{"compound": "CoNiCu", "space_group": "Imm2", "system": "(010) surface, 7.0 Å film", "method": "EAM (force field)", "E_surf [J/m^2]": 1.82}